Calculated properties

CdZn4Te5 (P3m1) | SG4 | electron effective mass: 0.08 m0
Rb2CaCl2I2 (I4/mmm), +2% biaxial strain parallel to (001) | DFT (LDA) | strain energy per atom: 4.694 meV/atom | average in-plane stress (σxx + σyy)/2 (tensile > 0): 1.083 GPa
KH4WNS4 (I-4) | DFT (LDA) (remark: doubtful) | mh* (harmonic average over directions): 2.274 m0
CaIn2PbI5Br (P1) | DFT (r2SCAN) | ρ: 4.525 g/cc | average nearest-neighbor distance: 3.134 Å | a-axis length: 8.322 Å | b-axis lattice constant: 8.412 Å | lattice constant c: 8.513 Å | mean nearest-neighbour (NN) distance of bromine for a coordination number of 4: 3.193 Å